- monoclinic Hf8CN7 (space group P2/m), neutral V_N defect (site 3 of 5), supercell of 32 atoms: HSE06 density of states within about 0.4 eV of the Fermi level 0.205 states/eV per atom
- tetragonal Ru2SrSiP (space group I4mm), Cu_Ru defect, 1 out of 10: PBEsol substitution energy 1.09 eV
- CaIrO3-type magnesium metagermanate, P_Mg defect, 1 out of 6: mBEEF (remark: doubtful: it includes the strain energy of another functional's geometry) substitution energy 4.47 eV
- LiB6C (space group Amm2): HSE12s volume 7.3 Å³/atom
- tetragonal PtCo2Fe (space group P4mm), (110) surface plane, t_film = 3.7 Å: PBEsol+SOC density of states within about 0.2 eV of the Fermi level 1.162 states/eV per atom, largest spin moment on one atom 2.913 μB, largest orbital moment on one atom, in size 0.101 μB
- MnCo3 (space group I4/mmm), (100) surface, 5.2 Å film: HSE06 (remark: doubtful) work function 4.00 eV
- tetragonal AlAuCa (space group P4/nmm), (100) surface plane, t_film = 10.7 Å: MS-B86bl (remark: doubtful: it includes the strain energy of another functional's geometry) surface energy 0.93 J/m2
- monoclinic PtTa5 (space group C2/m), (110) surface plane, t_film = 9.5 Å: r²SCAN work function 3.68 eV
- zircon (ZrSiO4), Rh_Si defect, 1 out of 6: HSE06 (remark: doubtful) computed widest gap near the Fermi level 2.526 eV; vs observed: undoped ZrSiO4 (body-centred tetragonal, I41/amd): band gap = 6.5 eV (approximate experimental value)
- cubic titanium orthosilicate (space group F-43m): WC computed widest gap near the Fermi level 4.070 eV, computed gap between filled and empty levels 4.070 eV
- SnGeBi4Se8 (space group Cm), sheet, 1 layer: r2SCAN+D3(BJ) cleavage energy 0.34 J/m2
- tetragonal VAgLiKO4 (space group I-4): HSE06 computed band gap 4.14 eV
- tetragonal In3Zr (space group I4/mmm), neutral V_Zr defect, supercell of 36 atoms: HSE06 density of states within about 0.4 eV of the Fermi level 0.324 states/eV per atom
- YSi2 (space group P6/mmm), Sb substituting for Y, 1 in 8: r²SCAN (remark: doubtful) substitution energy 4.69 eV
- trigonal ZnPd2Ba6 (space group P-31m), (11-20) surface plane, t_film = 11.8 Å: HSE06 work function 2.23 eV
- tetragonal Zn4AgAu5 (space group P4/mmm), (110) surface plane, t_film = 4.3 Å: LDA (remark: doubtful: it includes the strain energy of another functional's geometry) surface energy 1.60 J/m2